1. Ru(CO)$_2$* on Ru(10$\bar{1}$5): rev-vdW-DF2 d$_{min}$(Ru_ads-Ru_surf) 2.51 angstrom, shortest C–Ru bond length between adsorbate and surface 1.97 angstrom, longest Ru-C bond length in the adsorbate 2.11 angstrom, carbon–oxygen bond length in the adsorbate 1.19 angstrom